Calculated properties

Q: What does G₀W₀@r2SCAN + r2SCAN+rVV10 relaxation energies give for a C_{Cd} center in zinc-blende cadmium telluride (remark: spin-orbit coupling matters here, and is left out; a charge may not be stable; not converged with the cell's size; not checked against measurements)?
A: The ε(2+/+) − Ev is 0.49 eV.

Q: What does PBEsol ΔSCF on r2SCAN+rVV10 geometries give for a C atom (bonded to 3 H and N; one of 2 alike) of intact adsorbed SiMe3(NMe2) on fluorinated w-ZnO(10-10), 11.9 F nm⁻² (θ = 0.75 nm⁻²) (remark: its lab check passed, but had no case like this; the surface is metastable, as it has a lower form; a bond of the surface opens)?
A: The C 1s binding energy (referenced to the vacuum level of the adsorbate-free surface, calibrated to one measured line) is 292.07 eV.

Task: estimate the optB88-vdW//rev-vdW-DF2 result for SiH3 on Si-terminated tetragonal MoSi2(112) with 8.1 preadsorbed Cl atoms per nm² (cell cross-section 1.24 nm^2) (remark: the same calculation in rev-vdW-DF2 missed its lab check on clean surfaces; the surface itself rearranges; the layer rearranges into a higher form than its reference, and a lower one may exist; the layer has a lower arrangement that the search missed; may include a further rebuilding of the surface).
Answer: E_f (vs. SiH4(g), H2(g)) 0.28 eV and change in E_ads with respect to the pristine surface (positive = less strongly bound) 1.09 eV

Task: estimate the RPBE on r2SCAN geometries result for an B atom occupying an Mo site in amorphous Mo2C (average over sites) (remark: not checked against measurements; a learned potential made the glass; some hops differ from the host atom's; only 2 sites gave a value; sites were chosen for an easy hop of the host's atom).
Answer: solute–vacancy binding energy for an adjacent Mo vacancy (positive = attraction) 0.15 eV and relative activation energy for vacancy hopping vs Mo (barrier difference less binding) 0.20 eV

Q: What does binary-encounter-Bethe (BEB) theory on G0W0 levels//ωB97X-D3(BJ) give for gaseous Ni(OMe) (name: methoxonickel) (remark: not checked against measurements)?
A: The electron-impact TICS at 8 eV is 0.00675 Å², the electron-impact TICS at 10 eV is 0.279 Å², the electron-impact TICS at 12 eV is 0.884 Å², the electron-impact TICS at 15 eV is 1.86 Å², the electron-impact TICS at 20 eV is 3.69 Å² and the electron-impact TICS at 30 eV is 6.26 Å².

Task: estimate the DFT-PBEsol result for the band of the bend of SiH bonded to three Si (mixed with the symmetric Si-C stretch of CH3 bonded to Si; 2 modes per cell) at the reacting site after the step Si-H* + SiMe3Cl → Si-SiMe3* + HCl on H-passivated Si(100)-2×1 surface made up of H–Si–Si–H dimers (supercell cross-section 1.2 nm²) (remark: not checked against measurements; the product may have lower forms; rough, from few k-points).
Answer: integrated IR absorption intensity per cell, summed over both in-plane polarisations 430 km/mol

Task: estimate the HISS result for an Au_{In} center in bixbyite indium oxide (Ia-3) (6-coordinate In site, mean In–O bond length 2.18 Å, spin-only moments 0 μB (charge +2) and 1 μB (charge +1)) (remark: one charge is never the lowest (negative U)).
Answer: generalized coordinate change ΔQ, charge states +2/+1 2.33 amu^½ Å and peak atomic displacement for the +2/+1 charge-state pair 0.28 Å

Task: estimate the RPBE//rev-vdW-DF2 result for SiH2I2 adsorbed on Co/Si-terminated CoSi(100) precovered with 1.3 iPr-amd per nm² (1.56 nm² cell, iPr-amd: N,N'-diisopropylacetamidinate) (remark: the same calculation in rev-vdW-DF2 missed its lab check on clean surfaces; an adsorbate has partly split; an adsorbed state may be short-lived; it may split as it lands; the clean surface's cell may differ in width).
Answer: change in E_ads with respect to the pristine surface (positive = less strongly bound) 1.02 eV

Q: What does DFT-PBEsol give for Al(111)-supported Zn6 cluster (lowest-energy structure found, unreacted with the surface) (remark: the same calculation in r2SCAN+rVV10 missed its lab check; a larger cell may hold a lower, longer shape)?
A: The energy gain per atom on clustering of isolated adatoms (positive if clustering is favorable) is 0.38 eV, the adatom detachment energy (one atom, final state an isolated adatom) is 0.49 eV, the energy per atom relative to the bulk metal is 0.24 eV, the mean adsorption energy per atom relative to free atoms (positive = exothermic) is 1.34 eV, the fragmentation energy into adsorbed clusters of 4 and 2 atoms is 0.67 eV and the fragmentation energy into adsorbed clusters of 3 and 3 atoms is 0.71 eV.

Q: What does r2SCAN ΔSCF on r2SCAN+rVV10 geometries give for a surface O atom (bonded to 2 Hf, and to Si of the adsorbate; level with the adsorbate-free surface's top heavy atom) beside intact adsorbed trisilylamine on bare monoclinic HfO2(-111) (coverage 0.76 per nm²) (remark: its lab check passed, but had no case like this; at best metastable, as a reacted form is lower)?
A: The O 1s binding energy (referenced to the vacuum level of the adsorbate-free surface, calibrated to one measured line) is 535.90 eV, the EB(O 1s) − EB(substrate O 1s) is 0.41 eV, the ΔBE_initial(O 1s) vs. substrate peak is -0.10 eV and the core-hole screening contribution to the O 1s BE shift relative to the substrate signal is 0.51 eV.

Q: What does r2SCAN+rVV10 give for a Cl atom (bonded to Al, and to Zr of the surface) of intact adsorbed AlCl3 on hydroxylated monoclinic ZrO2(-111), with 4.5 bridging OH per nm² (coverage 0.75 per nm²) (remark: a bond of the surface opens)?
A: The d_Cl-Al is 2.25 Å, the Cl–Zr(surf) bond length is 2.70 Å and the height along the surface normal, measured from the adsorbate-free slab's topmost heavy atom is 1.1 Å.

Q: What does DFT-r2SCAN give for an As_{Ga}-Be_{Ga} pair in ZB gallium arsenide (charge -1, atom: As with 1 Be at 2.29 Å and 3 Ga at 2.45 Å, 2.3 Å from the defect)?
A: The net Bader charge on As in the ground state is -0.90 e and the shift in the QTAIM atomic charge of As from its value in the defect-free crystal is -0.23 e.

Task: estimate the G0W0@ωB97X-D3(BJ)//ωB97X-D3(BJ) result for gaseous Sc(NEtMe)2(OH) (name: bis(ethylmethylamido)(hydroxo)scandium) (remark: not checked against measurements).
Answer: electron binding energy of occupied level 19, numbered downward from the highest with degenerate levels taken together 23.6 eV, electron binding energy of occupied level 20, numbered downward from the highest with degenerate levels taken together 26.7 eV, electron binding energy of occupied level 21, numbered downward from the highest with degenerate levels taken together 29.1 eV and electron binding energy of occupied level 22, numbered downward from the highest with degenerate levels taken together 37.8 eV

Q: What does DFT-r2SCAN give for the Ru impurity in the coherent twin boundary (Σ3 [1-10](111) symmetric tilt) of FCC Rh (dopant on Rh site, 3.2 dopant atoms/nm²) (remark: the solute's site lies off the boundary plane)?
A: The nearest-neighbour Ru–Rh spacing (minimum) is 2.67 Å, the Bader charge qB of the Ru impurity is 0.22 e and the solute-induced expansion normal to the boundary (relative to the clean boundary) is -0.01 Å.

Q: What does RPBE give for BeSe (F-43m) (in shear on (111) along [1-10], other stresses relaxed)?
A: The true shear stress at a shear strain of 1.4% is 0.62 GPa, the true shear stress at a shear strain of 3.5% is 1.54 GPa, the true shear stress at a shear strain of 7% is 3.02 GPa, the true shear stress at a shear strain of 10.5% is 4.40 GPa, the true shear stress at a shear strain of 14% is 5.65 GPa and the true shear stress at a shear strain of 17.5% is 6.73 GPa.

Task: estimate the PBEsol ΔSCF on HSE06 geometries result for a C atom (bonded to 4 Si at 1.79 to 1.86 Å; 2.8 Å from the defect's centre; 1.6 Å into the 4H-SiC from the interface at the Si face (0001) of 4H-SiC) at interstitial H (charge 0; spin moment 1 μB; 1.2 Å into the amorphous SiO2 from the interface at the Si face (0001) of 4H-SiC) in a stack of 4H-SiC/SiO2 heterostructure formed on the polar faces (remark: atoms' shifts narrowly missed their lab check; one small model of the interface).
Answer: initial-state contribution to the C 1s core-level shift relative to the same atom without the defect 0.69 eV and screening part of the defect-induced C 1s core-level shift (same atom, with vs. without the defect) -0.09 eV

Task: estimate the PBEsol on rescaled r2SCAN geometries result for a S_{i} center in ScAl (Pm-3m) (lowest-energy site, S coordinated by 2 Al and 4 Sc, relative to gas-phase S2) (remark: not checked against measurements).
Answer: solution energy E_sol excluding zero-point energy -1.22 eV and ΔE_sol (with r2SCAN ZPE correction) -1.17 eV

Task: estimate the rev-vdW-DF2//r2SCAN+rVV10 result for the etch step (*O)2SiF2 + Cl2(g) → (*O)SiClF2 + *OCl (Cl2 breaking the Si-O back bond; once the site has reacted with 1 HF) on hydroxylated α-quartz SiO2(10-10) with 7.6 vicinal silanols nm⁻² (supercell cross-section 1.31 nm²) (remark: r2SCAN+rVV10 missed its lab check on barriers; a lower path may exist).
Answer: energy barrier from the adsorbed reactants to the transition state 2.86 eV, transition-state energy relative to the separated reactants 2.52 eV, reverse activation barrier 0.58 eV and overall energy barrier (largest rise from any state to a later one) 2.86 eV

Q: What does r2SCAN ΔSCF on HSE06 geometries give for an O atom (bonded to 1 H at 0.97 Å and 3 Hf at 2.15 to 2.35 Å; bonded to the added H; 4.4 Å into the amorphous Hf0.5Zr0.5O2 from the interface) at interstitial H (charge +1; 4.6 Å into the amorphous Hf0.5Zr0.5O2 from the interface) in a stack of amorphous Hf0.5Zr0.5O2 on amorphous SiO2 (remark: atoms' shifts narrowly missed their lab check; one small model of the interface)?
A: The ΔBE (O 1s, same atom, with defect minus without) is 2.53 eV.

Task: estimate the LAK on r2SCAN geometries result for an In atom (bonded to 6 O; 3.90 Å from the defect) at an O vacancy holding two H (charge 0; as two H on metals; the missing O was bonded to 1 In, 2 Ga and 1 Zn; nearest metals Ga at 1.7 Å, Zn at 1.8 Å, In at 2.2 Å, Ga at 3.1 Å and In at 3.7 Å) in a-In–Ga–Zn–O with cation ratio In:Ga:Zn = 2:1:1 (remark: such values missed their lab check, which had only other elements; a learned potential made the glass).
Answer: C_Q(¹¹⁵In) -107 MHz

Q: What does rev-vdW-DF2//r2SCAN+rVV10 give for the reaction SiCl2(g) + Cl* → SiCl3* (insertion in a surface bond) at a surface Si atom on Cl-covered Si(001)-2×1, with one P atom just under the site (2.36 nm² cell) (remark: not checked against measurements)?
A: The highest minimum-to-saddle barrier is 0.25 eV, the transition-state energy relative to the separated reactants is -0.01 eV and the ΔE‡_rev, largest rise from a minimum to a saddle is 1.17 eV.

Q: What does PBEsol ΔSCF on HSE06 geometries give for a Ge atom (bonded to 4 Si at 2.39 to 2.40 Å; 3.8 Å from the defect's centre; 0.7 Å into the Si0.5Ge0.5 from the interface) at a Si vacancy (charge -1; spin moment 1 μB; 3.5 Å into the Si0.5Ge0.5 from the interface) in a stack of epi-Si0.5Ge0.5 on (001) Si with no strain relaxation (remark: atoms' shifts narrowly missed their lab check; one small model of the interface; the mean of any spin-split line)?
A: The ΔBE (Ge 2p, same atom, with defect minus without) is -0.36 eV.

Task: estimate the DFT-r2SCAN result for vacancy-mediated manganese diffusion in hafnium carbide (Fm-3m) (replacing carbon, with a carbon-site vacancy as its partner) (remark: this method missed its lab check).
Answer: Q at fixed vacancy concentration 2.54 eV

Task: estimate the binary-encounter-Bethe (BEB) theory on G0W0 levels//ωB97X-D3(BJ) result for gaseous 2-C4F8 (name: (E)-octafluoro-2-butene) (remark: not checked against measurements).
Answer: electron-impact TICS at 100 eV 14.8 Å², electron-impact TICS at 200 eV 13.8 Å², electron-impact TICS at 500 eV 9.22 Å² and electron-impact TICS at 1000 eV 5.91 Å²

Q: What does LAK on r2SCAN geometries give for a Ga atom (bonded to 4 O; 3.98 Å from the defect) at an O vacancy (charge 0; the missing O was bonded to 3 Ga; nearest metals Ga at 1.5 Å, Ga at 1.6 Å, Ga at 2.1 Å, Ga at 3.6 Å and Ga at 3.7 Å) in amorphous gallium zinc oxide with an atomic Ga:Zn ratio of 5:1 (remark: such values missed their lab check; a learned potential made the glass)?
A: The ⁷¹Ga quadrupole coupling constant (C_Q) is -13.9 MHz.

Task: estimate the LAK on r2SCAN geometries result for an O atom (bonded to 2 Ga and 1 Zn; 3.96 Å from the defect) at interstitial H (charge +1; as a hydroxyl; nearest metals Ga at 2.5 Å, Ga at 2.6 Å, Ga at 2.7 Å, Zn at 2.9 Å and Ga at 2.9 Å) in amorphous gallium zinc oxide with an atomic Ga:Zn ratio of 2:1 (remark: such values missed their lab check; a learned potential made the glass; includes a lasting rearrangement of the glass).
Answer: ¹⁷O quadrupole coupling constant (C_Q) 4.41 MHz

Task: estimate the DFT-HSE06 result for Co on B's site in free-standing monolayer h-BN (remark: such values missed their lab check).
Answer: ε(+/0) − Ev -0.41 eV, defect level ε(+1/0) with respect to the vacuum level -6.98 eV, acceptor ionization energy (0/-) 3.15 eV and defect level ε(0/-1) with respect to the vacuum level -3.42 eV

Task: estimate the HISS result for V_C near the Al2O3/4H-SiC(0001) interface (SiC side of interface 1 between Si-face 4H-SiC(0001) and Al2O3, depth 1.4 Å, site with bonds to 4 Si) (remark: one site in one model; the defect moves or rebonds away from this site; the same calculation in HSE06 missed its lab check).
Answer: position of the +2/0 charge transition level relative to the valence-band maximum of 4H-SiC 2.43 eV

Task: estimate the r2SCAN-D4/SMD//B3LYP-D4 result for HF attack, with H3O⁺, on the Si-Si bond of SiH2-Si in water, at an edge site of a ten-atom Si cluster capped with H that models a Si(100) surface (3 extra explicit H2O, [preassociated etchant] = 1 M, direct route, no adduct) (remark: this method missed its lab check).
Answer: Gibbs energy of activation at 25 °C taken as the largest increase from the reactants or any preceding minimum 131.5 kJ/mol and log10(k_Eyring/s⁻¹) per bond at 25 °C with 1 mol/L pre-associated etchant -10.2

Task: estimate the PBE0-D3(BJ)/SMD//B3LYP-D4 result for Si–H bond breaking in the silicon cluster model Si(SiH3)F2–H by the F⁻ anion and NH4⁺ cation in aqueous solution (associative mechanism, 3 additional explicit waters, preformed etchant complex at 1 mol/L) (remark: this method missed its lab check).
Answer: activation free energy at 25 °C (largest rise from the reactants or any earlier minimum, on or off the pathway) 81.7 kJ/mol and log10(k_Eyring/s⁻¹) per bond at 25 °C with 1 mol/L pre-associated etchant -1.5

Q: What does DFT-r2SCAN give for a Cu_{i} center in Ga3AlP4 (P-43m) (alloy with an ordered atomic arrangement)?
A: The Q_Bader(Cu), q = +1 is 0.32 e and the Q_Bader(Cu), q = 0 is 0.20 e.

Task: estimate the RPBE//r2SCAN+rVV10 result for the ligand transfer F* + SiCl3(CH3) → Cl* + SiFCl2(CH3), which hands Cl to a top Hf atom (originally bonded to 6 F) on HfF4(100) surface (1.52 nm^2 surface supercell) (remark: r2SCAN+rVV10 missed its lab check on barriers; a more strongly bound state lies off this path).
Answer: max_(i<j) (Ej − Ei) along the reaction path, including desorption 1.32 eV